DFT results

## Ru4CuAl5 [No. 187], at the lattice parameters of Ag4CuAl5
GGA-PBEsol results
N(E) within ~0.2 eV of EF: 0.686 states/eV per atom

## PbSnO2, ultrathin sheet
WC results
ionization energy: 4.40 eV

## CsRbZrF6 [P3m1]
GGA-PBEsol results
calculated E_gap: 7.03 eV

## ordered Mg0.5Zn0.5O [No. 115], under biaxial strain of +2.4% in the (001) plane, other dimensions fixed
GGA-PBEsol results
hole effective mass mh* harmonically averaged over directions: 0.793 m_e
E_strain: 11.02 meV/atom
half-trace of the in-plane stress tensor (compression negative): 6.157 GPa

## Pb4S2SeTe [Pm], +2.25% biaxial strain in the (100) plane, other dimensions held
rev-vdW-DF2 results
hole effective mass mh* harmonically averaged over directions: 0.414 m_e
E_strain: 7.529 meV/atom
half-trace of the in-plane stress tensor (compression negative): 1.729 GPa

## ordered Si0.375Ge0.625 [No. 215], +0.5% (001) biaxial strain
DFT-LDA results
cell volume per atom: 21.0 Å³ per atom

## fluorite-type CoSi2 [Fm-3m]
PET-OMAD-S (machine-learned potential) results
lowest q = 0 optical phonon frequency ν_opt (minus sign if imaginary): 330.6 cm^-1

## Ti5VC6 [C2/m]
GGA-PBE results
cell volume per atom: 10.0 Å³ per atom